DFT results

Q: What does r2SCAN meta-GGA give for rhombohedral KLuSe2 (potassium lutetium selenide) in R-3m?
A: The mean electron mass is 0.52 m_e.

Q: What does r2SCAN meta-GGA give for hexagonal molybdenum sulfoselenide in P6_3mc?
A: The mean electron mass is 0.53 m_e.

Q: What does r2SCAN meta-GGA give for hexagonal ordered W0.5Mo0.5Te2 in P-6m2?
A: The mean electron mass is 0.51 m_e.

Q: What does r2SCAN meta-GGA give for hexagonal NaNbSe2 (sodium niobium selenide) in P6_3/mmc?
A: The mean electron mass is 0.60 m_e.

Q: What does r2SCAN meta-GGA give for orthorhombic PbLuCuS3 (lead lutetium copper sulfide) in Cmcm?
A: The mean electron mass is 0.58 m_e.

Task: estimate the r2SCAN+rVV10 result for tetragonal silver aluminum ditelluride in P-4m2.
Answer: mean electron mass 0.16 m_e

Q: What does r2SCAN meta-GGA give for trigonal Al2TeO6 in P-31m?
A: The mean electron mass is 0.37 m_e.

Task: estimate the r2SCAN+rVV10, without spin-orbit coupling result for trigonal ZnGe4S5 in P3m1.
Answer: mean electron mass 0.40 m_e

Task: estimate the r2SCAN meta-GGA result for orthorhombic AcGaGeO5 in Pbam.
Answer: mean electron mass 0.31 m_e

Q: What does r2SCAN meta-GGA give for BaZnTe2O7 in Ama2?
A: The mean electron mass is 1.12 m_e.

Q: What does r2SCAN meta-GGA give for tetragonal Zn4BeO5 (zinc beryllium oxide) in I-4?
A: The mean electron mass is 0.28 m_e.

Q: What does r2SCAN meta-GGA give for hexagonal lithium cadmium borate?
A: The mean electron mass is 0.50 m_e.